crystal  functional  remark  εd − EF of surface-layer Zn [eV]
pseudomorphic double layer of zinc on the (100) surface of copper  r2SCAN+rVV10  the added element's arrangement is assumed  -7.66